DFT results

RPBE//rev-vdW-DF2 predicts that Rh(CO)3 adsorbed on Rh(111) (remark: the same calculation in rev-vdW-DF2 missed its lab check) has a formation energy (against Rh(s), CH4(g), H2O(g) and H2(g)) of 4.69 eV.
DFT-HSE06 gives the fluorine-on-oxygen substitutional defect in amorphous indium-gallium-zinc oxide (In:Ga:Zn molar ratio of 2:1:1) (at an O site originally bonded to In at 2.02 Å, In at 2.06 Å, In at 2.12 Å, Fermi level at the conduction band minimum, against ½F2 and ½O2) (remark: a learned potential made the glass; not checked against measurements; one site in one model) a formation energy (charge +1) of -1.47 eV.
rev-vdW-DF2 predicts that AlCp adsorbed on Al/Ir-terminated IrAl(110) (remark: this method missed its lab check) has a formation energy (against AlCp(g)) of -3.34 eV and a formation energy (against Al(s), CH4(g) and H2(g)) of 3.38 eV.
optB88-vdW//rev-vdW-DF2 gives Mo(321) with adsorbed BOC(CH<sub>3</sub>)(CHC(CH<sub>3</sub>)(O)) (remark: the same calculation in rev-vdW-DF2 missed its lab check; some starts fell apart, so it may be short-lived) a formation energy (against BH3(g), H2O(g), CH4(g) and H2(g)) of 0.78 eV.
rev-vdW-DF2 gives surface-bound CH<sub>3</sub>CHC on (210)-oriented HfSi (silicon termination, axial lengths b < c < a) (remark: this method missed its lab check) a formation energy (against CH4(g) and H2(g)) of 2.51 eV.
RPBE//rev-vdW-DF2 gives adsorbed CCHCH<sub>2</sub>CHCCH<sub>2</sub>CH<sub>2</sub>CHO on Ru(0001) (remark: the same calculation in rev-vdW-DF2 missed its lab check) a formation energy (against CH4(g), H2O(g) and H2(g)) of 10.08 eV.
DD-PBE0 predicts that nitrogen substituting for oxygen in amorphous indium zinc oxide with In:Zn = 1:3 (at an O site originally bonded to Zn at 1.95 Å, Zn at 1.99 Å, Zn at 2.04 Å, In at 2.08 Å, Fermi level at the conduction band minimum, against ½N2 and ½O2) (remark: a learned potential made the glass; not checked against measurements, and a related check on crystals missed; a single hole may be bound too weakly; one site in one model; may include the glass's own relaxation) has a formation energy (charge 0) of 4.78 eV.
optB88-vdW//rev-vdW-DF2 predicts that Ta((CH3)3CN)(N(CH3)2)(NH2) adsorbed on N-terminated ε-TaN(10-11) (remark: the same calculation in rev-vdW-DF2 missed its lab check) has a formation energy (against Ta(s), CH4(g), NH3(g) and H2(g)) of -0.55 eV.
RPBE//rev-vdW-DF2 predicts that O adatom on Ir(111) already carrying 2.9 CH<sub>2</sub>CHCH<sub>2</sub> species/nm² (1.03 nm² cell) (remark: the same calculation in rev-vdW-DF2 missed its lab check on clean surfaces) has a formation energy (against H2O(g) and H2(g)) of 0.87 eV and a change in adsorption energy from the clean surface (positive if weaker) of 0.03 eV.
HSE06 (relaxed in HSE06) predicts that F on O's site in amorphous In-Ga-Zn oxide (In:Ga:Zn = 1:4:1) (at an O site originally bonded to Ga at 1.88 Å, Ga at 1.89 Å, Ga at 2.00 Å, Fermi level at the conduction band minimum, against ½F2 and ½O2) (remark: a learned potential made the glass; not checked against measurements; one site in one model; may include the glass's own relaxation; includes a lasting rearrangement of the glass) has a formation energy (charge +1) of -0.32 eV.
DFT-HSE06 gives self-trapped holes (a peroxide at charge +2) in amorphous In-Ga-Zn oxide (In:Ga:Zn = 3:1:1) (mean over sites at the top of the valence band, Fermi level at the conduction band minimum, against the perfect film) (remark: a learned potential made the glass; not checked against measurements, and a related check on crystals missed) a formation energy (charge +2) of 2.71 eV.
DD-PBE0 predicts that the nitrogen-on-oxygen substitutional defect in amorphous indium-gallium-zinc oxide (In:Ga:Zn molar ratio of 2:1:3) (at an O site originally bonded to In at 2.10 Å, In at 2.10 Å, Zn at 2.17 Å, In at 2.26 Å, Fermi level at the conduction band minimum, against ½N2 and ½O2) (remark: a learned potential made the glass; not checked against measurements, and a related check on crystals missed; a single hole may be bound too weakly; one site in one model) has a formation energy (charge 0) of 4.80 eV.
DFT-HSE06 predicts that the fluorine-on-oxygen substitutional defect in amorphous indium-gallium-zinc oxide (In:Ga:Zn molar ratio of 1:3:2) (at an O site originally bonded to Ga at 1.89 Å, Zn at 1.99 Å, Zn at 1.99 Å, Zn at 2.00 Å, Fermi level at the conduction band minimum, against ½F2 and ½O2) (remark: a learned potential made the glass; not checked against measurements; one site in one model; the ion has left its site, so it's more like an interstitial near a neutral vacancy; includes a lasting rearrangement of the glass) has a formation energy (charge -1) of 0.75 eV.
rev-vdW-DF2 predicts that CHC on Si-terminated hexagonal MoSi<sub>2</sub>(10-11) (remark: this method missed its lab check) has a formation energy (against CH4(g) and H2(g)) of 2.29 eV.
optB88-vdW//rev-vdW-DF2 predicts that CNH<sub>2</sub> adsorbed on the Al/Sc-terminated Al<sub>3</sub>Sc(111) surface (remark: the same calculation in rev-vdW-DF2 missed its lab check) has a formation energy (against CH4(g), NH3(g) and H2(g)) of 1.49 eV.
DFT-HSE06 predicts that a peroxide O-O bond arising from self-trapping of holes (net charge +2) in low-density InGaZnO<sub>4</sub> glass (ρ = 5.24 g·cm⁻³) (on atoms within a few Å of an O site at the top of the valence band, originally bonded to Ga at 1.88 Å, Zn at 1.90 Å, In at 2.06 Å, Fermi level at the conduction band minimum, against the perfect film) (remark: a learned potential made the glass; not checked against measurements, and a related check on crystals missed; one site in one model) has a formation energy (charge +2) of 3.16 eV.